Calculated properties

1. CaO2 (C2/c, No. 15), +2% uniaxial strain along [010]: r2SCAN energy relative to the unstrained cell 2.027 meV/atom, uniaxial stress, positive in tension 2.636 GPa
2. Pd2GeSb (Pmc21, No. 26): HISS+SOC calculated band gap 0.0 eV